compound & space group & method & formation energy [eV per atom] \\
\hline
Th$_2$Rh$_3$Si$_5$ & Ibam & r²SCAN & -1.04 \\
BaAu$_2$ & Fm$\bar{3}$m & r2SCAN+rVV10 & -0.33 \\